Computed values

We ran PBEsol at r2SCAN's lattice on interstitial hydrogen next to arsenic-site tellurium in AsGa (C3v-symmetric defect, net charge 0) and found that its H-Ga bond distance at the defect in the 64-site cell with one k-point is 1.632 Å.